Calculated properties

crystal, symmetry, system, theory, remark, substitutional energy [eV]
CdGeO4Zn, Imma, "zinc-site mercury (Hg_{Zn}), 1 in every 4 substituted", DFT-LDA, doubtful: it includes the strain energy of another functional's geometry, 3.0
cubic perovskite barium zirconate, -, "zirconium-site titanium (Ti_{Zr}), 1 in every 8 substituted", GGA-PBEsol, -, 1.0
Al3NiPt2, R3m, "aluminum-site gallium (Ga_{Al}) (site 1 of 3), 1 in every 12 substituted", GGA-PBEsol, -, 0.5
AsSbTe3, Pnma, "tellurium-site chlorine (Cl_{Te}) (next to 1 As and 2 Sb), 1 in every 24 substituted", r2SCAN+D4, doubtful: it includes the strain energy of another functional's geometry, -0.4
Ca2CuO3 (dicalcium cuprate), Immm, "copper-site magnesium (Mg_{Cu}), 1 in every 5 substituted", GGA-PBEsol, -, -2.6
Ta2WS5Se, Cm, "Te substituting for S (site 3 of 3), 1 in 20", r2SCAN+SOC, doubtful: it includes the strain energy of another functional's geometry, 1.3
AlGaInP3, Pm, "gallium-site lead (Pb_{Ga}) (site 1 of 2), 1 in every 4 substituted", HSE06 hybrid DFT, doubtful: it includes the strain energy of another functional's geometry, 2.3
La4GeBiTe2, P2/m, "Mo substituting for Bi, 1 in 4", GGA-PBEsol, -, 4.6
CoRhV6, Pm-3, "cobalt-site nickel (Ni_{Co}), 1 in every 4 substituted", AM05, doubtful: it includes the strain energy of another functional's geometry, 0.1
montroydite (mercuric oxide), Pnma, "mercury-site germanium (Ge_{Hg}), 1 in every 16 substituted", r2SCAN meta-GGA, doubtful: it includes the strain energy of another functional's geometry, -1.7
wolframite-type indium vanadate, P2/c, "indium-site rhodium (Rh_{In}), 1 in every 4 substituted", HSE06 hybrid DFT, -, 2.2
Ga2Te5, I4/m, "Ag substituting for Ga, 1 in 8", GGA-PBEsol, -, 1.7
AuC2Hf4S, P-6m2, "carbon-site boron (B_{C}), 1 in every 8 substituted", OFR2, doubtful: it includes the strain energy of another functional's geometry, 0.9
Al9Cu2Ni2Pt2, P-3m1, "aluminum-site zinc (Zn_{Al}) (next to 6 Ni), 1 in every 27 substituted", HSE06 hybrid DFT, -, 0.9
Sn3Y5, P63/mcm, "yttrium-site lutetium (Lu_{Y}) (15-fold site), 1 in every 20 substituted", BEEF-vdW, doubtful: it includes the strain energy of another functional's geometry, 0.3
Sr3Lu4O9, R3, "Y substituting for Lu (site 3 of 4), 1 in 8", r2SCAN meta-GGA, -, -0.1